crystal & case & method & remark & initial-state ΔBE(O 1s) vs. the O mean in the defect-free film [eV] & O 1s binding energy shift in the initial-state approximation, relative to the same atom without the defect [eV] \\
\hline
low-density a-InGaZnO4 (ρ = 5.24 g/cm³) & O atom (bonded to 1 In, 1 Ga and 1 Zn; 3.48 Å from the defect) at an O vacancy (charge 0; the missing O was bonded to 2 Ga and 2 Zn; nearest metals Ga at 1.5 Å, Ga at 1.6 Å, Zn at 2.5 Å, Zn at 3.3 Å and Zn at 3.6 Å) & DFT-r2SCAN & not checked against measurements; a learned potential made the glass; with the core hole its sign may differ & -0.45 & -0.11 \\